Calculated properties

Task: estimate the ωB97X-D3(BJ) result for the gas-phase reaction Al(CH3CH(CH3)O)(CH3)2 + HOSiH2OSiH2OH → Al(OSiH2OSiH2OH)(CH3)2 + CH3CH(CH3)OH (second reactant: a molecular model of a pair of neighbouring silanols; surface modeled: silica).
Answer: H-O Mayer bond order (longer reacting bond in the second reactant) 0.93

Task: estimate the ωB97X-D3(BJ) result for the gas-phase reaction Al(CH3CH(CH3)O)(CH3)2 + HOSiH2OSiH2OH → Al(OSiH2OSiH2OH)(CH3CH(CH3)O)(CH3) + CH4 (second reactant: a molecular model of a pair of neighbouring silanols; surface modeled: silica).
Answer: H-O Mayer bond order (longer reacting bond in the second reactant) 0.93